Calculated properties

## MoRuCoSi3 (Pmm2)
DFT (r2SCAN) results
density of states within about 0.2 eV of the Fermi level: 0.446 states/eV per atom

## CeIrSn3 (I4mm, tetragonal)
DFT-PBEsol results
density of states within about 0.2 eV of the Fermi level: 2.152 states/eV per atom
spin polarisation near the Fermi level: 80.89 %
largest spin moment on one atom: 0.907 μB